Computed values

DFT (PBEsol) predicts that Ti2TaWN2 (space group P4mm) has a calculated band gap of 0.00 eV.